## L21 MnCu2In, titanium-on-manganese substitution, 1 in 8
r2SCAN results
density of states within about 0.4 eV of the Fermi level: 0.376 states/eV per atom
spin polarisation near the Fermi level: -3.22 %
largest spin moment on one atom: 4.106 μB

## MnPtF6 in R-3
r2SCAN+rVV10 results
remark: not the ground state
net magnetic moment: 0.62 μB per atom

## TiMo in Pmmn, (010) surface, 6.7 Å film
HSE06 results
calculated band gap: 0.00 eV

## HfPtS2Se2 in P3m1
r2SCAN+D3(BJ) results
lattice constant a: 3.652 Å
lattice constant c: 11.40 Å

## CsClF6(11-20) in R-3, 3.9 Å film
LDA results
ionization potential: 8.29 eV

## CaCuZnAl in R3m
MS-PBEl results
density of states within about 0.2 eV of the Fermi level: 0.399 states/eV per atom
mean Fermi velocity: 7.166 10⁵ m/s

## Y3PdIn2Al3 in P-62m
r2SCAN results
density of states within about 0.2 eV of the Fermi level: 0.287 states/eV per atom

## RhZn8 in I4/mmm, (110) surface, 11.5 Å film
r2SCAN results
surface energy: 1.19 J/m²

## Zn2Y3InGe2N8 in C2
PBEsol results
volume: 14.2 Å³ per atom

## Bi3SbSe6 in P2_1/m
MACE-MPA-0 (machine-learned potential) results
lowest optical phonon at the zone centre (negative if imaginary): 12.40 cm⁻¹

## Ca2FeReO6 in P21/c, (010) surface, 5.5 Å film
r2SCAN results
remark: doubtful
ionization potential: 4.76 eV

## SrRh2Al2(100) in P4/nmm, 8.6 Å film
LDA results
work function: 3.47 eV

## Co3NiAl3(11-20) in R3m, 4.0 Å film
PBEsol results
surface energy: 1.99 J/m²

## BeCu2SiTe4 in I-42m
optB88-vdW results
remark: doubtful: it includes the strain energy of another functional's geometry
formation energy: -0.12 eV per atom

## Ba3LaSn2O9 in P-3m1, gallium-on-tin substitution, 1 in 4
MACE-MPA-0 (machine-learned potential) results
substitution energy: 1.54 eV

## filled beta-Mn-type Mo3Pd2N, carbon-on-nitrogen substitution, 1 in 4
r2SCAN+D3(BJ) results
substitution energy: 1.07 eV

## TiNb in Pm-3m
HSE06 results
calculated band gap: 0.00 eV

## ZrTi3Ge2 in I4mm, (100) surface, 7.4 Å film
BEEF-vdW results
work function: 3.94 eV

## V3BC in Cmcm
MACE-MPA-0 (machine-learned potential) results
transverse speed of sound in a polycrystal: 4.336 km/s
elastic Debye temperature: 668.7 K

## Ca2GaGeAs in P21/m
PBEsol results
lowest optical phonon at the zone centre (negative if imaginary): 43.07 cm⁻¹

## Ga6AlSb7 in P1, neutral gallium vacancy defect (site 3 of 6), 28-atom cell, from the pure elements
HSE06 results
remark: doubtful: it includes the strain energy of another functional's geometry
formation energy: 3.01 eV

## CaMg2P2O8(10-11) in P-3, 7.7 Å film
r2SCAN results
surface energy: 0.53 J/m²

## Fe2CoPt2Ni3 in P4mm, neutral Fe vacancy (next to 8 Ni and 4 Pt), 32-atom cell
r2SCAN results
density of states within about 0.4 eV of the Fermi level: 0.665 states/eV per atom
spin polarisation near the Fermi level: -51.18 %
net spin moment of the cell: 41.08 μB
largest spin moment on one atom: 3.300 μB

## ScTiMn4 in F-43m, tantalum-on-scandium substitution, 1 in 4
PBEsol results
substitution energy: -0.35 eV

## CaNiSnGe2 in Fmm2
SevenNet-l3i5 (machine-learned potential) results
volume: 20.5 Å³ per atom

## triiron aluminide in Immm
EAM (force field) results
volume: 12.5 Å³ per atom

## BaPtN in P42/mmc, neutral O interstitial, 24-atom cell
MGGAC results
density of states within about 0.4 eV of the Fermi level: 0.327 states/eV per atom

## ordered Zr0.625Ti0.375N in Cmm2, neutral zirconium vacancy defect (site 4 of 4), 32-atom cell
HSE06 results
density of states within about 0.4 eV of the Fermi level: 0.272 states/eV per atom

## LaAg2O4 in I4_1/a, neutral lanthanum vacancy defect, 28-atom cell, from the pure elements
r2SCAN+D3(BJ) results
formation energy: 11.26 eV

## ordered ZnS0.25Te0.75 in Amm2, neutral tellurium self-interstitial, 32-atom cell, from the pure elements
AM05 results
remark: doubtful: it includes the strain energy of another functional's geometry
formation energy: 1.46 eV

## URuSi in Pnma, Lu substituting for U, 1 in 8
N12 results
spin polarisation near the Fermi level: 24.02 %
net spin moment of the cell: 8.124 μB
largest spin moment on one atom: 1.568 μB

## Ba2AuSb, (110) slab, about 12 Å thick (on the ordered crystal's own axes)
sX-LDA results
electron affinity: 2.67 eV